compound  space group  case  method  remark  segregation energy to the dislocation for charge state -1, sign chosen so that positive means attraction [eV]
cubic gallium monoarsenide  F-43m, cubic  substitutional Be on the Ga site at the As core of the Lomer edge dislocation, Burgers vector 1/2⟨110⟩, line along ⟨110⟩, glide plane (001), core structure: 5/7 ring, one defect per 16.0 Å of line  HSE06 on r²SCAN geometries  the same calculation in r2SCAN missed its lab check in Si; includes the potential of a charged line, which depends on the cell; the crystal between the cell's cores is strongly sheared  0.59